Calculations on triclinic ordered Ge0.5Sn0.25Si0.25O2 (P1, triclinic) with r²SCAN (remark: doubtful: it includes the strain energy of another functional's geometry) yield a mixing energy relative to GeSiO4 and GeSnO4 in the C2 structure of -1.732 meV/atom.